Kr in Fm-3m | PBEsol+D3 | theoretical lowest direct band-gap energy E_dir: 7.155 eV; vs expt.: Kr (solid, Fm-3m): band gap = 11.7 eV (20 K, optical absorption)
Pd8Zn2P in C2/m | PET-OMat-S (machine-learned potential) | shear modulus (VRH average): 31.58 GPa | VRH-averaged elastic modulus E: 88.31 GPa | polycrystalline Poisson's ratio ν (Hill average): 0.398 | longitudinal sound speed in the polycrystalline material: 4.296 km s⁻¹ | transverse sound velocity v_t of the polycrystalline aggregate: 1.766 km s⁻¹ | θ_D from the mean sound velocity: 240.7 K
Pt2Si3 in P6_3/mmc, +3% biaxial strain in the (10-10) plane, other dimensions held | PBEsol | mean density of states in a window of roughly ±0.2 eV centred on E_F: 0.330 states/eV per atom | E_strained − E_unstrained: 33.41 meV atom⁻¹ | average in-plane normal stress (+ tensile, − compressive): 10.43 GPa
AuNi4In in P-6m2 | SevenNet-l3i5 (machine-learned potential) | ΔH_f: 0.06 eV/atom
PbCoC2O6 in R-3m | SevenNet-l3i5 (machine-learned potential) | shear modulus (VRH average): 19.69 GPa | VRH-averaged elastic modulus E: 54.73 GPa | second-order elastic constant C11: 174.4 GPa | second-order elastic constant C12: 88.40 GPa | second-order elastic constant C13: 45.96 GPa | second-order elastic constant C33: 92.21 GPa
C7H6N4S3 in P-1 | HSE06+D3 | theoretical lowest direct band-gap energy E_dir: 2.846 eV
CoAg2Al2 in R3m, spins ferromagnetic | r2SCAN-L | theoretical VBM–CBM gap: 0.00 eV
Sr2TaO4 in I4/mmm, +3% uniaxial strain along [100] | MS2 | mean density of states in a window of roughly ±0.2 eV centred on E_F: 0.365 states/eV per atom
monoclinic benzene (C6H6), at 1.5 GPa | DD-r2SCANH | theoretical lowest direct band-gap energy E_dir: 6.784 eV
GeSc2Se2Te2 in R-3m | SevenNet-l3i5 (machine-learned potential) | B_0: 13 GPa
anticotunnite Mg2Si, at 4 GPa | r2SCAN | a: 6.830 Å | lattice parameter b: 4.104 Å | lattice parameter c: 7.850 Å | mass per unit volume: 2.315 g/cc | average nearest-neighbor distance: 2.638 Å | shortest Si nearest-neighbour distance: 2.582 Å; vs expt.: Mg2Si (cubic, Fm-3m) at ambient pressure: density = 1.94 g/cm³ (298 K)
Ti2Ir2Co2CdGa in P-4m2, on the lattice of Ti2Ir2Co2ZnGa | r2SCAN | average nearest-neighbor distance: 2.567 Å | ⟨d_NN⟩ (Cd site, 8-fold coordination): 2.631 Å
Cd5ZnS3Te3 in Cm | PBEsol | electron band mass: 0.08 m₀
CuAg5Sn2 in Pm | PET-OMat-S (machine-learned potential) | B_0: 75 GPa
Mo4Co3Cu3 in P3m1 | r2SCAN | theoretical VBM–CBM gap: 0.00 eV
SiGe3 in P3m1, +1.5% biaxial strain in the (0001) plane | PBEsol | E_strained − E_unstrained: 5.021 meV atom⁻¹ | average in-plane normal stress (+ tensile, − compressive): 2.525 GPa
RbLiH2Br2Cl2 in C2, +2.4% uniaxial strain along [010] | SevenNet-0 (machine-learned potential) | atomic volume: 28.1 Å^3/atom
SnF4 in C2/c | rVV10 (remark: doubtful) | harmonic average of the effective mass of holes over crystal directions: 3.000 m₀
Pb3ZrTiRuO9 in Amm2 | WC | mean density of states in a window of roughly ±0.4 eV centred on E_F: 0.213 states/eV per atom | spin polarization near the Fermi level: -37.06 % | largest atomic spin magnetic moment: 1.256 μB
C4H12Si in Pnma, at 4 GPa | LDA | theoretical lowest direct band-gap energy E_dir: 6.138 eV
Cu5Co3Ni6 in Cm | r2SCAN | atomic volume: 10.9 Å^3/atom
RbCsO6 in Cmmm | PBEsol | atomic volume: 19.4 Å^3/atom
In4GaSb4As in I-4m2 | sX-LDA | theoretical VBM–CBM gap: 0.00 eV
Ba2UCrO6 in P4/mmm, P4/mmm order with 67% unlike pairs | r2SCAN | theoretical VBM–CBM gap: 1.22 eV
Ag2Al3 in P-3m1 | r2SCAN+D3(BJ)+SOC | mean density of states in a window of roughly ±0.2 eV centred on E_F: 0.251 states/eV per atom
Sn3PtS7Te in R3m, +1% uniaxial strain along [0001] | SCAN | theoretical lowest direct band-gap energy E_dir: 0.637 eV
Ba2SrIrO6 in Fm-3m | MS2 | largest atomic spin magnetic moment: 1.605 μB
CmPt2 in Fd-3m, +1% uniaxial strain along [111], other dimensions held | PBEsol | theoretical VBM–CBM gap: 0.00 eV
NiAlSn in I4mm | MN15-L | mean density of states in a window of roughly ±0.2 eV centred on E_F: 0.516 states/eV per atom | ⟨v_F⟩: 7.447 10⁵ m/s
HgB2GeO6 in R-3 | LDA | theoretical lowest direct band-gap energy E_dir: 2.422 eV
RbAlSbH in P6_3mc | PBEsol (remark: doubtful) | electron band mass: 0.37 m₀
YGe2 in I4_1/amd, -1% biaxial strain in the (001) plane | r2SCAN | a: 3.929 Å | lattice parameter c: 16.61 Å | mass per unit volume: 6.069 g/cc | average nearest-neighbor distance: 2.690 Å | shortest Ge nearest-neighbour distance: 2.501 Å | maximum first-shell bond length around germanium: 2.603 Å; vs expt.: unstrained YGe2 (ThSi2 type, I41/amd): a = 4.064, c = 13.669 Å (powder X-ray diffraction)